DFT results

We ran r2SCAN+U on rhombohedral F3 Mn1 (R-3) and found that its bulk modulus is 18 GPa.
When Sc5C2 (P-3m1) is calculated with DFT (r2SCAN), the average volume per atom is 18.8 Å³/atom.
When triclinic Ir1 Mn2 Pd3 Zn3 (P-1) is calculated with DFT (r2SCAN), the enthalpy of formation is -0.50 eV/atom.
When hexagonal Ag1 Ra1 Sb1 (P6<sub>3</sub>/mmc) is calculated with r2SCAN+rVV10, the computed band gap is 0.44 eV.
We ran derived from r2SCAN and from the RPA on formation and cohesion (on r2SCAN's orbitals) on SrCuF6 (P-1) and found that its random-phase approximation energy of formation relative to the DFT value is 0.22 eV/atom.
When full-Heusler Co<sub>2</sub>HfSi (double counting: fixed, kelvin: 600) is calculated with r2SCAN+DMFT at 600 K with a fixed double counting, paramagnetic, the computed paramagnetic-phase band gap from dynamical mean-field theory is 0.0 eV.
We ran DFT (r2SCAN) on YScZrO5 (P21/c) and found that its magnetic moment is 0.00 Bohr magnetons per atom.
We ran DFT (r2SCAN) on tetragonal Co1 Mg1 Mn3 Ni3 (P4/nmm) and found that its magnetic moment is 1.75 Bohr magnetons per atom.
When Sr2ScO3Cl (C2/m) is calculated with r2SCAN+rVV10, the bulk modulus is 85 GPa.
We ran r2SCAN+rVV10 on tetragonal As2 S3 Sc4 (I4/mmm) and found that its average volume per atom is 20.9 Å³/atom.
We ran r2SCAN+rVV10 on the (0001) trigonal In13 P11 S3 surface (P3) (remark: may be polar) and found that its γ<sub>surf</sub> is 0.85 J/m2.
When tetragonal Ge1 In2 Pt1 S5 (P4/mmm) is calculated with r2SCAN+rVV10, the average volume per atom is 20.1 Å³/atom.
We ran DFT (PBEsol) on tetragonal B2 Co1 Fe1 Ni2 (P-42m) and found that its average volume per atom is 8.5 Å³/atom.
We ran DFT (r2SCAN) on triclinic Cl2 Cu1 F1 K1 (P-1) (remark: the magnetic order is undecided) and found that its magnetic moment is 0.00 Bohr magnetons per atom.
When cubic Cd4 O3 Te1 (P-43m) is calculated with HSE06 with spin-orbit coupling, the HSE06 separation of the Weyl nodes closest to the Fermi level is 0.00 Å⁻¹ and the log10 conduction-band electron density (cm⁻³, HSE06, T = 300 K) is 18.9.
We ran DFT (r2SCAN) on the (001) surface of Mg3Fe4Pd6ZnAl6 (Pmmm) and found that its WF is 4.02 eV.
We ran DD-RSH-CAM with spin-orbit coupling on monoclinic Hg1 Te3 Zn2 (Cc) and found that its computed band gap is 1.49 eV.
When triclinic B2 Cu3 Si3 (P1) is calculated with DFT (r2SCAN), the enthalpy of formation is 0.05 eV/atom.
When monoclinic B3 S6 Sc1 (P2/m) is calculated with r2SCAN+rVV10, the mass density is 2.60 g/cc, the energy relative to competing phases is 165 meV atom⁻¹ and the atomization energy per atom is 4.91 eV/atom.
We ran DFT (r2SCAN) on tetragonal Fe3 N3 Ti2 (I4/mmm) and found that its maximum atomic magnetic moment μ<sub>max</sub> is 3.08 μB, its saturation magnetic polarisation J<sub>s</sub> is 1.16 T, its abs((N_↑ − N_↓)/(N_↑ + N_↓)) at E<sub>F</sub> is 24 % and its energetic preference for ferromagnetism over the lowest-lying alternative ordering is 11 meV per magnetic atom.
When Ca10Al6Si13N30 (P1) is calculated with DFT (r2SCAN), the average volume per atom is 11.7 Å³/atom.
When Ti5Fe2AlC5 (P4/mmm) is calculated with DFT (r2SCAN), the computed band gap is 0.00 eV.
When triclinic Cu3 Ga1 O3 (P1) is calculated with DFT (r2SCAN), the mass density is 6.76 g/cc, the energy relative to competing phases is 45 meV atom⁻¹, the atomization energy per atom is 4.33 eV/atom and the density of states at the Fermi level is 0.10 per eV per atom.
We ran DFT (r2SCAN) on hexagonal Bi6 Na1 Zn1 (P6/mmm) and found that its mass density is 9.03 g/cc, its energy relative to competing phases is 176 meV atom⁻¹, its atomization energy per atom is 1.96 eV/atom and its density of states at the Fermi level is 0.40 per eV per atom.